When the reaction CH3CCH* → CH2CCH* + H* on Al-terminated Ni2Al3(10-11) is calculated with harmonic transition-state theory on optB88-vdW//rev-vdW-DF2 (remark: the same calculation in rev-vdW-DF2 missed its lab check on barriers), the log10 of the forward rate constant in s⁻¹ at 200 °C is 1.7, the log10 of the forward rate constant in s⁻¹ at 300 °C is 3.7, the log10 of the forward rate constant in s⁻¹ at 400 °C is 5.0, the log10 k_b (s⁻¹ per site, unit coverages) at 300 °C is 1.9 and the log10 of the probability of reaction per surface impingement from the gas at 300 °C is 0.0. We ran DD-PBE0 on HSE06 geometries on a Mn_In center in indium phosphide (charge -1, spin 5/2, about Td symmetry, nucleus: P with 4 In at 2.55 to 2.57 Å, 6.43 Å from the atom with the most spin, mean of 12 alike) (remark: the isotropic part lacks core polarization) and found that its ³¹P Fermi contact hyperfine constant is 4.14 MHz and its b(³¹P) (A∥ = a + 2b) is 0.52 MHz. We ran harmonic transition-state theory on RPBE//rev-vdW-DF2 on the reaction Al(N(CH3)2)2* → Al(N(CH3)2)* + N(CH3)2* on Al-terminated D023-ZrAl3(110) and found that its log10 of the forward rate constant in s⁻¹ at 200 °C is 5.0, its log10 of the forward rate constant in s⁻¹ at 300 °C is 6.5, its log10 of the forward rate constant in s⁻¹ at 400 °C is 7.6 and its log10 k_b (s⁻¹ per site, unit coverages) at 300 °C is 6.9. When CH3OH* → CH2OH* + H* on acac-precovered Rh(211) (1.7 acac/nm²) (1.78 nm² cell, acac: acetylacetonate) is calculated with harmonic transition-state theory on RPBE//rev-vdW-DF2 (remark: the barrier may be too high, as the path starts above the reactants' lowest state), the log10 of the forward rate constant in s⁻¹ at 200 °C is 6.6, the log10 of the forward rate constant in s⁻¹ at 300 °C is 7.8, the log10 of the forward rate constant in s⁻¹ at 400 °C is 8.6 and the log10 k_b (s⁻¹ per site, unit coverages) at 300 °C is 8.1. We ran DFT-HSE06 on free-standing 1T-SnS2 monolayer with Ni at the S site (remark: the same atoms are lower as another defect; such sites, shapes and spins missed their lab check) and found that its Bader (QTAIM) charge of the Ni atom, q = +1 is 0.40 e, its nearest-neighbor Ni–S distance in charge state 0 is 2.35 Å, its Bader (QTAIM) charge of the Ni atom, q = 0 is 0.24 e, its total spin moment, charge state -1 is 1 Bohr magnetons, its nearest-neighbor Ni–S distance in charge state -1 is 2.33 Å and its Bader (QTAIM) charge of the Ni atom, q = -1 is 0.32 e. We ran transition-state theory on PBEsol with r²SCAN+rVV10's prefactor on a single adatom of Rh at a step of type A (square microfacet) on Re(0001) (remark: the same calculation in r2SCAN+rVV10 missed its lab check on barriers) and found that its hopping rate per path along the step edge, at its foot, at 25 °C is 1e-07 s⁻¹, its hopping rate per path along the step edge, at its foot, at 100 °C is 0.00090 s⁻¹, its hopping rate per path along the step edge, at its foot, at 250 °C is 29 s⁻¹ and its hopping rate per path along the step edge, at its foot, at 400 °C is 9000 s⁻¹. We ran r²SCAN molecular dynamics on the recoil ejection of N from the surface of initially bare TiN(100), then modified (N replaced by 3 Cl: 2.8 per nm²) (kick along the outward normal to the N atom, which has 4 N-Ti bonds to the surface and lies 2.65 Å below the highest atom, 0.71 nm² cell at 0 K, one trajectory after a recoil of 11.79 eV) and found that its attractive force drawing N back to the surface after 4.3 fs is 3.96 eV/Å, its attractive force drawing N back to the surface after 9.02 fs is 6.26 eV/Å, its attractive force drawing N back to the surface after 13.7 fs is 5.27 eV/Å, its attractive force drawing N back to the surface after 20.72 fs is 3.37 eV/Å, its attractive force drawing N back to the surface after 29.36 fs is 2.69 eV/Å and its attractive force drawing N back to the surface after 44.13 fs is 1.01 eV/Å. When Si diffusion along the Σ5 (001) twist grain boundary in fcc Ir is calculated with DFT-r2SCAN (remark: this method missed its lab check; may depend on the cell's width), the minimum activation energy over directions, referenced to bulk diffusion is -1.06 eV and the segregation-corrected activation energy difference, Q_gb + E_seg − Q_bulk (easiest direction) is -1.82 eV. When an O atom (bonded to 1 In, 1 Ga and 2 Zn; 3.24 Å from the defect) at an O vacancy holding one H (charge +1; as H on metal; the missing O was bonded to 1 Ga and 2 Zn; nearest metals Ga at 1.8 Å, Zn at 2.1 Å, Zn at 2.8 Å, Zn at 3.2 Å and Zn at 3.3 Å) in In-Ga-Zn oxide (amorphous, 1:1:4 metal atomic ratio) is calculated with DFT-r2SCAN (remark: such values missed their lab check; a learned potential made the glass), the nuclear quadrupole coupling constant C_Q of ¹⁷O is 1.78 MHz and the quadrupolar asymmetry parameter η_Q is 0.59. When the O_i–P_Si complex in β-silicon nitride (N↑ − N↓ equivalent to 0 μB at q = +1 and 1 μB at q = 0, higher-lying local minimum at q = +1) is calculated with DFT-r2SCAN (remark: it has rearranged away from the named sites; the pair isn't bound at some charges; one charge would lose its carrier to a band; from an extrapolated curve; such values missed their lab check), the E(q = +1, R_eq of q = 0) − E(q = +1, R_eq of q = +1) is 1.19 eV. We ran HISS on B on Ge's site in alpha-quartz GeO2 (P3121) (net spin 2 μB at charge +1 and 1 μB at charge 0, in a metastable form at charge 0) (remark: the same atoms are lower as another defect; such values missed their lab check) and found that its vertical PL energy, conduction band electron captured by the defect at q = +1 is 4.09 eV and its optical ionization energy (vertical) for hole detrapping from charge +1 is 2.82 eV. When zinc sulfide (P63mc, #186) (B4 structure, fully relaxed (pure) shear in the (0001)[1-100] system) is calculated with DFT-r2SCAN, the shear-induced dilatation at 21% shear strain is -1.4 %, the shear-induced dilatation at 24.5% shear strain is -2.0 %, the shear-induced dilatation at 28% shear strain is -2.7 %, the shear-induced dilatation at 30.2% shear strain is -3.1 %, the shear-induced dilatation at 31.5% shear strain is -3.4 % and the shear-induced dilatation at 33.2% shear strain is -3.8 %. When the Si_i–Zn_Si complex in silicon (M_tot = 0 μ_B at q = +2, M_tot = 1 μ_B at q = +1) is calculated with DD-r²SCAN (remark: it has rearranged away from the named sites; such values missed their lab check), the vertical PL energy, conduction band electron captured by the defect at q = +2 is 0.88 eV, the vertical absorption energy for exciting an electron from the defect at charge +1 to the conduction band is 0.90 eV, the photon energy of vertical emission on hole capture at charge +1, if radiative is 0.24 eV and the optical ionization energy (vertical) for hole detrapping from charge +2 is 0.27 eV. We ran rev-vdW-DF2 on an ordered monolayer of the carboxylic acid C7H6O2 (R-COOH → RCOO* + H*, R = phenyl, H* on a surface anion) on bare AlN(10-10) (2.59 molecules per nm², 2 per cell) (remark: this kind of calculation missed its lab check) and found that its molecular layer thickness, taken as the vertical distance from the uncoated surface's top atom to the layer's top atom, H not counted is 5.3 Å. When substitutional In on the B site at the As-core 30° Shockley partial in boron arsenide (F-43m, #216) (Burgers vector 1/6⟨112⟩, line along ⟨110⟩, glide plane (111), core structure: glide set, with its core atoms paired along the line, one defect per 13.5 Å of line) is calculated with HSE06 on r²SCAN geometries (remark: the same calculation in r2SCAN missed its lab check in Si), the dislocation binding energy of the defect with charge 0, positive if attractive is 1.29 eV. When atomic Cl adsorbed on Si-terminated NiSi2(111) precovered with 7.8 CO per nm² (1.15 nm² cell) is calculated with r²SCAN+rVV10//rev-vdW-DF2 (remark: the same calculation in rev-vdW-DF2 missed its lab check on clean surfaces; the layer rearranges into a lower form than its reference; an adsorbed state may be short-lived; the layer has a lower arrangement that the search missed; the layer is metastable), the E_ads (negative if bound) is -3.59 eV.